Compound; Symmetry; Theory; Result
palladium aluminum germanide Pd5Al2Ge; Pbam, No. 55; r2SCAN; "unscreened plasma energy of the conduction electrons 4.45 eV; minimum Drude plasma frequency over polarization directions 3.93 eV; first (lowest) plasmon energy 18.70 eV; plasmonic figure of merit −ε′/ε″ at 633 nm 0.25; solar absorptance of an opaque sample 37 %; visible transmittance T_vis at a film thickness of 10 nm 31 %"
palladium copper boride Pd3Cu2B; Cmmm, No. 65; r2SCAN; "unscreened plasma energy of the conduction electrons 5.57 eV; minimum Drude plasma frequency over polarization directions 5.40 eV; plasmonic figure of merit −ε′/ε″ at 633 nm 0.47; solar absorptance of an opaque sample 36 %; visible transmittance T_vis at a film thickness of 10 nm 28 %; hyperbolic window width 0.00 eV"
lanthanum rhodium silicide La3Rh2Si3; Cmcm, No. 63; r2SCAN; "unscreened plasma energy of the conduction electrons 2.11 eV; minimum Drude plasma frequency over polarization directions 1.70 eV; first (lowest) plasmon energy 14.13 eV; solar absorptance of an opaque sample 50 %; visible transmittance T_vis at a film thickness of 10 nm 27 %; hyperbolic window width 0.00 eV"
La2RhGe3; Fmmm; r2SCAN; "unscreened plasma energy of the conduction electrons 1.65 eV; first (lowest) plasmon energy 13.43 eV; solar absorptance of an opaque sample 50 %; visible transmittance T_vis at a film thickness of 10 nm 26 %; hyperbolic window width 0.00 eV; mean imaginary dielectric constant ε₂ due to interband transitions at wavelengths of 800 to 2500 nm 27"
scandium nickel boride Sc3NiB7; Cmcm, No. 63; r2SCAN; "unscreened plasma energy of the conduction electrons 2.92 eV; minimum Drude plasma frequency over polarization directions 1.93 eV; first (lowest) plasmon energy 20.10 eV; solar absorptance of an opaque sample 50 %; visible transmittance T_vis at a film thickness of 10 nm 34 %; hyperbolic window width 0.00 eV"
Sc2IrSi2; P4/mbm; r2SCAN; "unscreened plasma energy of the conduction electrons 3.34 eV; minimum Drude plasma frequency over polarization directions 2.96 eV; first (lowest) plasmon energy 18.54 eV; solar absorptance of an opaque sample 53 %; visible transmittance T_vis at a film thickness of 10 nm 28 %; hyperbolic window width 0.00 eV"
Ga5Sn4 intermetallic; I4/mmm, No. 139; r2SCAN; "unscreened plasma energy of the conduction electrons 10.34 eV; minimum Drude plasma frequency over polarization directions 10.25 eV; first (lowest) plasmon energy 13.46 eV; plasmonic figure of merit −ε′/ε″ at 633 nm 1.7; solar absorptance of an opaque sample 11 %; visible transmittance T_vis at a film thickness of 10 nm 9 %"
La2RuGe; P21/m; r2SCAN; "unscreened plasma energy of the conduction electrons 2.82 eV; minimum Drude plasma frequency over polarization directions 2.19 eV; first (lowest) plasmon energy 12.03 eV; solar absorptance of an opaque sample 43 %; visible transmittance T_vis at a film thickness of 10 nm 25 %; hyperbolic window width 0.00 eV"
Mg3Ag intermetallic; P63cm, No. 185; r2SCAN; "unscreened plasma energy of the conduction electrons 5.90 eV; minimum Drude plasma frequency over polarization directions 5.36 eV; first (lowest) plasmon energy 9.83 eV; plasmonic figure of merit −ε′/ε″ at 633 nm 0.96; solar absorptance of an opaque sample 22 %; visible transmittance T_vis at a film thickness of 10 nm 18 %"
SrAu4ZnIn; I-4m2; r2SCAN; "unscreened plasma energy of the conduction electrons 5.40 eV; minimum Drude plasma frequency over polarization directions 5.32 eV; first (lowest) plasmon energy 9.82 eV; plasmonic figure of merit −ε′/ε″ at 633 nm 0.63; solar absorptance of an opaque sample 31 %; visible transmittance T_vis at a film thickness of 10 nm 22 %"
Sr2TmReO6; Fm-3m; r2SCAN; "unscreened plasma energy of the conduction electrons 2.05 eV; first (lowest) plasmon energy 1.05 eV; width of the transparent region above the plasmon frequency 2.65 eV; solar absorptance of an opaque sample 81 %; visible transmittance T_vis at a film thickness of 10 nm 97 %; mean imaginary dielectric constant ε₂ due to interband transitions at wavelengths of 800 to 2500 nm 0.19"
Sc2NbRh5 intermetallic; Pbam, No. 55; r2SCAN; "unscreened plasma energy of the conduction electrons 3.27 eV; minimum Drude plasma frequency over polarization directions 2.85 eV; first (lowest) plasmon energy 10.69 eV; solar absorptance of an opaque sample 40 %; visible transmittance T_vis at a film thickness of 10 nm 20 %; hyperbolic window width 0.00 eV"